Simulation summary

According to SevenNet-0 (machine-learned potential), a neutral nickel-on-cobalt antisite defect in CoNi₅Si₆ (space group Pmm2) (pure-element reservoirs, 48-atom supercell) has a formation energy E_f of 0.01 eV.